r²SCAN predicts that the (100) surface of Sr2ZrTiO6 (I4/m) (5.6 Å film) has an electron affinity of 1.62 eV.